At the hybrid DFT (HSE06) level, a silicon dopant on a carbon site (Si_C) (next to 6 Ti) in Zr2WTi2C5 (space group R-3m, rhombohedral) (site fraction 1/20) shows a DOS near EF (about ±0.4 eV) of 0.182 states/eV per atom.
At the DFT (PBEsol) level, Ir substituting for Ta in alpha-Ta2C (space group P-3m1) (5.56% Ir) shows a DOS near EF (about ±0.4 eV) of 0.335 states/eV per atom.
According to BEEF-vdW, FeIr3Ag2Rh10 (space group P4mm, tetragonal) (middle dopant–dopant configuration) has a DOS near EF (about ±0.4 eV) of 1.318 states/eV per atom, a spin polarisation in the vicinity of the Fermi level of -4.78 % and a maximum spin magnetic moment on a single atom of 3.078 μ_B.
According to r2SCAN+SOC, Ag2TeSe4 (space group Pbam, orthorhombic) has a DOS near EF (about ±0.4 eV) of 0.414 states/eV per atom.